Simulation summary

## diamond cubic Si (space group Fd-3m), Au on Si's site next to Ga on Si's site, charge -1, spin 1/2, about Cs symmetry, nucleus: Si with 3 Si at 2.32 to 2.37 Å and 1 Au at 2.39 Å, with the most spin, mean of 2 alike
PBEsol on HSE06 geometries results
remark: the isotropic part lacks core polarization
isotropic ²⁹Si hyperfine parameter A_iso: -73.8 MHz
²⁹Si anisotropic HFCC A_aniso (A∥ = A_iso + 2A_aniso): -17.7 MHz

## surface reaction Ir(acac)3(ads) → Ir(acac)2(ads) + acac(ads) on Ir(111) at an initial B coverage of 23.0 nm⁻², 1.61 nm² cell, acac: acetylacetonate
harmonic transition-state theory on r2SCAN+rVV10//rev-vdW-DF2 results
remark: the same calculation in rev-vdW-DF2 missed its lab check on clean surfaces' barriers; the layer has a lower arrangement that the search missed; the search may have missed a lower arrangement of the layer; the path may rise further; only an estimate, as no saddle converged; may be too fast, as any rise to the separated fragments isn't counted
log10(kf/s⁻¹) at 200 °C: -5.5
log10(kf/s⁻¹) at 300 °C: -2.4
log10(kf/s⁻¹) at 400 °C: -0.2
common logarithm of the reaction probability per molecule striking the surface from the gas at 300 °C: -3.5

## A-type lanthanum oxide, Cu_La, charge +2, spin 1, about C1 symmetry, nucleus: La with 7 O at 2.29 to 2.69 Å, 2.67 Å from the atom with the most spin
PBEsol on HSE06 geometries results
remark: a lower, rearranged state exists; the isotropic part lacks core polarization
¹³⁹La isotropic hyperfine coupling constant: -13.3 MHz
b(¹³⁹La) (A∥ = a_iso + 2b): 13.8 MHz

## reaction Mo(C6H6)2* → Mo(cyclo[CCHCHCHCHCH])(C6H6)* + H* on Si-terminated tetragonal MoSi2(112) precovered with 4.8 H per nm², 1.65 nm² cell
r2SCAN+rVV10//rev-vdW-DF2 results
remark: the same calculation in rev-vdW-DF2 missed its lab check on clean surfaces' barriers; the surface itself rearranges; any barrier to entering the layer is left out
apparent activation energy relative to the gas-phase reactant: 0.12 eV

## transition state of the gas-phase oxidative addition NbCp(CO)3 + SiH2Cl2 → Nb(SiH2Cl)CpCl(CO)3, singlet path
ωB97X-D3(BJ) results
magnitude of the imaginary vibrational frequency: 105 cm⁻¹
bond length d_C–Si of the additional bond between the two reacting species: 2.67 Å
Mayer bond order for the additional inter-reactant C-Si bond: 0.14
Hirshfeld charge of the first reactant fragment: 0.08 e

## θ-alumina (space group C2/m), V_Al–Hf_Al center, charge +1, spin 3/2, on the Al site with 4 O at a mean 1.77 Å and the Al site with 4 O at a mean 1.77 Å, about Cs symmetry, nucleus: Al with 6 O at 1.87 to 2.00 Å, 1.89 Å from the atom with the most spin, mean of 2 alike
DD-PBE0 on HSE06 geometries results
remark: the ground state is unsure; the isotropic part lacks core polarization
²⁷Al Fermi contact coupling A_iso: -7.53 MHz
²⁷Al anisotropic hyperfine constant b (A∥ = a + 2b): 0.38 MHz

## Mg at the Σ11 STGB (boundary plane (113), tilt axis [11̄0]) in fcc Rh, substituting for Rh, 1.19 solute atoms per nm²
LAK + Landauer transport results
remark: the same calculation in r2SCAN missed its lab check on pure metals' clean boundaries; may not be converged
added area-specific resistance vs. the undoped boundary: 0.066 fΩ m²
AR: 0.252 fΩ m²
R̄: 37.5 %
Landauer conductance per unit area: 1.485 ×10¹⁵ S/m²

## thermal ALD of HfSi on Si-terminated HfSi(210) (axes b < c < a) from Hf(CH3O)(MeCp)2(CH3), then SiCl4, then H2, doses: 10 Pa for 2 s then 100 Pa for 10 s then 100 Pa for 10 s, with 5 s purges
a mean-field microkinetic model on rev-vdW-DF2 (worse than guessing on published processes) results
remark: this model missed its lab check; the model has no sink for the precursor's carbon, so any that stays limits growth; some by-products' volatility is assumed; no growth of HfSi, with solid C favoured; that may be false, as this functional puts deposition too far uphill
net GPC (Hf, 100 °C): 0.00 atoms/nm²
net GPC (Si, 100 °C): 0.00 atoms/nm²

## extra Ge atom in amorphous SiOₓ with x = 1.5, charge 0, mean over cells
r2SCAN meta-GGA results
remark: the glass is a bond-switching model
M_tot (initial state of migration): 0.0 Bohr magnetons
distance between Ge and the closest neighboring atom in the initial configuration for migration: 2.30 Å
elastic strain energy of the glass network at the start of migration: 4.78 eV

## CH₂CHNCH surface species on a NiAl(100) slab with aluminum termination
r2SCAN+rVV10//rev-vdW-DF2 results
remark: the same calculation in rev-vdW-DF2 missed its lab check
formation energy relative to CH₄(g), NH₃(g) and H₂(g): 2.94 eV

## hydroxylated (101) face of α-cristobalite SiO₂ with 4.9 OH nm⁻² present as single silanols, band of the symmetric Si-N stretch of N bonded to two C and Si (mixed with the Si-C stretch of CH3 bonded to Si; symmetric N-C stretch of CH3 bonded to N; one mode per cell) at the reacting site after the step O-H* + SiMe2(NMe2)2 → O-SiMe(NMe2)2* + CH4, 1.6 nm² cell
DFT (PBEsol) results
remark: not checked against measurements; the product may have lower forms; less sure, as it couples to atoms that were held
IR intensity per cell with the field normal to the surface: 0.3 km/mol

## Nb (space group Im-3m), Co on Nb's site at the 1/2⟨111⟩ screw dislocation, Burgers vector 1/2⟨111⟩, line along ⟨111⟩, one defect per 8.5 Å of line
DFT (PBEsol) results
remark: the same calculation in r2SCAN missed its lab check in other metals; only the best place tried, as it's hardly bound or is repelled
binding energy to the dislocation (positive = attractive): -0.04 eV